We ran DFT (PBEsol) on palmierite-type Sr3V2O8 (uniaxially strained by -1.2% along [0001]) and found that its electron effective mass m* is 1.99 m_e.
We ran DFT (r2SCAN) on O5 Sn1 W1 (space group Pm, No. 6) (uniaxially strained by +3.6% along [001]) (remark: doubtful) and found that its electron effective mass m* is 0.40 m_e.
We ran DFT (r2SCAN) on Hf1 O8 Zr3 (space group P-4m2, No. 115) and found that its electron effective mass m* is 0.90 m_e.
We ran rSCAN on orthorhombic GeSe (uniaxially strained by -1.5% along [001]) and found that its electron effective mass m* is 0.25 m_e.
When O5 Sb1 Ta1 (space group Pm, No. 6) ((100) biaxial strain, ε = +1.6%) is calculated with DFT (LDA), the electron effective mass m* is 0.48 m_e.
When YScInN3 (space group I4mm) is calculated with DFT (LDA), the electron effective mass m* is 0.26 m_e.
When Ge1 O6 Si2 (space group C222, No. 21) is calculated with DFT (PBEsol), the electron effective mass m* is 0.55 m_e.
We ran rev-vdW-DF2 on As1 B6 N5 (space group R32, No. 155) (4.5 GPa) and found that its electron effective mass m* is 0.62 m_e.
When a 2D form of Hf3 S10 Zr2 (uniaxial ε = +1% along the shortest lattice translation) is calculated with DFT (r2SCAN) (remark: doubtful), the electron effective mass m* is 0.56 m_e.
When K2 Nb1 O6 Ta1 (space group P4/mmm, No. 123) (strained +1.8% in shear between [001] and [100]) is calculated with r2SCAN+D3(BJ)-ATM (remark: doubtful), the electron effective mass m* is 0.43 m_e.
When In1 N4 Sc1 Y2 (space group Pmmm, No. 47) (strained +2.25% in shear between [100] and [010]) is calculated with DFT (LDA), the electron effective mass m* is 0.20 m_e.
We ran WC on a 2D form of Bi2 Mn1 Se2 Te2 and found that its electron effective mass m* is 0.72 m_e.